Calculations on the migration of a lattice Al atom into a neighboring V_Al site in Al<sub>3</sub>V intermetallic (I4/mmm) (2.65 Å jump with fractional vector -0.5, 0.5, 0, from the 4d Al site to an equivalent one, D022 structure) with DFT-r2SCAN (remark: not checked against measurements) yield a forward hop barrier of 0.53 eV.
Calculations on Ti(CH<sub>3</sub>)Cl<sub>3</sub> adsorbed on the Al-terminated (110) surface of γ-TiAl with RPBE//rev-vdW-DF2 (remark: the same calculation in rev-vdW-DF2 missed its lab check on binding energies) yield a harmonic Gibbs free energy of adsorption at 10 Pa and 200 °C of 0.34 eV, a harmonic Gibbs free energy of adsorption at 10 Pa and 300 °C of 0.64 eV and a harmonic Gibbs free energy of adsorption at 10 Pa and 400 °C of 0.93 eV.
With r²SCAN+rVV10, we obtain for ZrO<sub>2</sub>, tetragonal, S.G. P42/nmc, 12.5% of cation sites occupied by Ce (clamped to the polar phase's (111) plane at +2% biaxial strain, in its own lowest orientation, one quasi-random Zr28Ce4O64 cell) (remark: not checked against measurements; the tetragonal cell is distorted, and is tetragonal only on average) a mean optical dielectric constant of 5.29.
Calculations on the gas-phase dissociation MnBr(CO)3⁺ → MnBr(CO)2⁺ + CO with ωB97M-V//ωB97X-D3(BJ) (remark: not checked against measurements; far from the other functionals) yield a D(0 K) of 0.73 eV.
With transition-state theory on ωB97M-V//r²SCAN+rVV10, we obtain for (cyclopentadienyl)trimethoxohafnium adsorbed on a full inhibitor layer of acetic acid (bound by AcOH + OH* → C2H3O2* + H2O; 3.4 per nm²), less one molecule per cell, on amorphous SiO<sub>2</sub> film surface with an areal OH density of 4.1/nm² (1.45 nm² cell) (remark: not checked against measurements; one patch of a glass that a learned potential made; the slab has a lower form; with estimated vibrations) an E<sub>a</sub>(molecular desorption, 250 °C) in the Arrhenius rate law of 1.24 eV, a log10 of the molecular desorption rate constant in s⁻¹ at 150 °C of 7.0, a log10 of the molecular desorption rate constant in s⁻¹ at 250 °C of 9.9 and a log10 of the molecular desorption rate constant in s⁻¹ at 350 °C of 11.8.
With ωB97M-V/SMD//B3LYP-D4, we obtain for the second transition state in the aqueous cleavage of the Ga-N bond of Ga(OH)2(H2O)-NHGa(OH)2(H2O) (a cluster model of GaN) by H2O2 (keeping its O-O bond) (3 further explicit waters, etchant at 1 mol/L, a path on which the metal first binds the new group; at this point: Ga-N breaks) a Wiberg bond index of the Ga–N bond to the leaving group of 0.11, an IAO net charge q(Ga) of the central atom of 1.34 e and a partial charge on the leaving nitrogen from intrinsic atomic orbital analysis of -0.99 e.
With HSE06 + one-dimensional multiphonon theory, we obtain for a Mg-on-Si substitution (Mg<sub>Si</sub>) in 4H-SiC (on the quasi-cubic site of Si, net spin 2 μB at charge 0 and 1 μB at charge -1) (remark: the carrier changes its orbital on the way; from an extrapolated curve; such values missed their lab check badly, and real capture can be far faster) a σ<sub>p</sub> (direct multiphonon, 300 K, q = -1) of 1.1e-14 cm², a σ<sub>p</sub> (direct multiphonon, 150 K, q = -1) of 1.7e-14 cm², a σ<sub>p</sub> (direct multiphonon, 450 K, q = -1) of 9.4e-15 cm², a hole capture coefficient C<sub>p</sub> at room temperature by direct multiphonon capture, initial charge state -1 of 9.6e-08 cm³/s and an E<sub>a</sub> of the hole-capture cross-section σ<sub>p</sub>(T) around 300 K (initial charge state q = -1) of -0.01 eV.
With ωB97M-V//ωB97X-D3(BJ), we obtain for the gas-phase dissociation AlMeI → AlI + CH3 (remark: not checked against measurements) a dissociation energy at 0 K of 1.40 eV.
Calculations on electron-impact ion-pair formation from gas-phase SbH<sub>2</sub>Br giving SbH<sub>2</sub>⁺ and Br⁻ with PBE0-D3(BJ)//ωB97X-D3(BJ) (remark: not checked against measurements) yield a thermochemical threshold at 0 K of 8.19 eV.
Calculations on SrAu<sub>3</sub>Ge (strontium gold germanide) (P4/nmm) (r2SCAN structure) with DFT-HSE06 yield a ⟨v<sub>F</sub>⟩ of 8.88 ×10⁵ m/s.
Calculations on fluorinated ZnO(10-10) (wurtzite, rearranged, with F) following O → 2 F substitution at 3.0 sites/nm² (1.34 nm² cell) with RPBE//r²SCAN+rVV10 (remark: a rebuilt layer, which a real surface needn't reach) yield an E<sub>vac</sub>(modified) − E<sub>vac</sub>(unmodified), each relative to the potential deep in the slab of 0.12 eV.
Calculations on gaseous Te(iPr)2 (name: diisopropyltellurium) with ωB97X-D3(BJ) yield a Hirshfeld charge q(Te) of 0.04 e and a Hirshfeld charge on each isopropyl ligand of -0.02 e.
Calculations on wurtzite AlN with Zn on 4.17% of the cation sites and Ta on 2.08% of the cation sites (stress-free, one quasi-random Al45Zn2TaN48 cell, uniform polarization reversal through the layered hexagonal structure) with DFT (LDA) (remark: not checked against measurements) yield an activation barrier for ferroelectric switching of 180.5 meV per formula unit, an energy of the switched state referenced to the as-built state, dopants staying on the same sites of 1.5 meV per formula unit and a P<sub>sp</sub> (half the switching charge along c) of 134.5 μC cm⁻².
With BEEF-vdW on rev-vdW-DF2 geometries, we obtain for an ordered monolayer of the thiol C18H38S (R-SH → RS* + H*, R = octadecyl, H* on a surface anion) on bare monoclinic ZrO2(-111) (4.51 molecules per nm², 2 per cell) (remark: this kind of calculation missed its lab check; such changes were mostly too negative; protons moved, so the layer isn't quite the equation's product) a coating-induced vacuum level shift without band bending of -0.48 eV.
With DFT-PBEsol, we obtain for anatase TiO2 with 2 Dy for Ti and 1 O vacancy in 12 formula units (lowest arrangement found, stress-free, space group P1, the ideal anatase cell's axes a ≤ b, single domain at 0 K and fixed strain) (remark: the same calculation in r2SCAN+rVV10 missed its lab check; the anatase cell is partly reconstructed; the cell is polar, so this may be a frozen ferroelectric's response) a relative permittivity ε<sub>r</sub> in the b direction from the D–E chord between ±1 MV/cm of 33.1, a change in b-axis polarization from 0 to 1 MV/cm, for the stiffer sign of the field of 2.80 μC cm⁻², a volumetric capacitive energy density at 1 MV cm⁻¹ along b, for the field sign giving the smaller induced polarization of 1.39 J/cm³, an induced polarization along b at 1 MV/cm for the field polarity with the larger response of 2.88 μC cm⁻² and an energy storage density at 1 MV/cm along b, in the softer direction of 1.45 J/cm³.
With DFT-PBEsol, we obtain for V<sub>S</sub>-mediated Cl<sub>S</sub> diffusion in zinc blende ZnS (path: the lowest for long-range travel, charge +1) (remark: not checked against measurements) an E<sub>mig</sub> of 2.48 eV.